First-principles data

amorphous InGaZnO4 of low density (5.53 g/cm³), Zn atom (bonded to 4 O at 1.91 to 2.12 Å), defect-free, quenched sample 3
functional: HSE06 on r2SCAN geometries
remark: such values missed their lab check; a learned potential made the glass
quadrupole coupling C_Q of ⁶⁷Zn: 23.4 MHz